{"formula": "niobium chromium nitride (Nb4CrN5)", "sg": "I4/m", "case": "(001) facet, 4.3 Å film", "xc": "PBEsol", "surface formation energy [J m-2]": 1.25}
{"formula": "intermetallic RhCu2Al3", "sg": "P-3m1", "xc": "PBEsol", "remark": "without LO-TO splitting", "top zone-centre optical mode [1/cm]": 320}
{"formula": "reidite (ZrSiO4)", "sg": "I41/a", "case": "C substituting for O, 1 in 16", "xc": "HSE06", "calculated largest energy gap near the Fermi level [eV]": 2.229, "calculated energy gap between occupied and unoccupied states [eV]": 2.229, "total spin moment per cell [Bohr magnetons]": 2, "largest local spin magnetic moment μ_spin [Bohr magnetons]": 0.934, "expt.": "undoped ZrSiO4 (amorphous): band gap 6.0 eV"}
{"formula": "strontium platinum gallium germanide (SrPt2GaGe)", "sg": "P4/nmm", "xc": "r2SCAN", "volume per atom [Å³ per atom]": 19.7}
{"formula": "iridium tin sulfide (IrSnS4)", "sg": "C2/m", "case": "freestanding sheet, 1 layer", "xc": "LDA", "density of states within about 0.2 eV of the Fermi energy [states/eV per atom]": 0.889}
{"formula": "Cd3 S1 Se2", "sg": "P31m", "xc": "RS-DDH", "calculated largest energy gap near the Fermi level [eV]": 1.646, "calculated energy gap between occupied and unoccupied states [eV]": 1.646}
{"formula": "O3 Sb1 Tl1", "sg": "R-3", "case": "O-site S (S_O), 1 in 18", "xc": "r2SCANh", "calculated largest energy gap near the Fermi level [eV]": 3.662, "calculated energy gap between occupied and unoccupied states [eV]": 3.662}
{"formula": "intermetallic Nb3Rh", "sg": "Fm-3m", "case": "neutral antisite Nb on the Rh sublattice (Nb_Rh), 32-atom cell", "xc": "r2SCAN", "density of states within about 0.4 eV of the Fermi energy [states/eV per atom]": 0.677}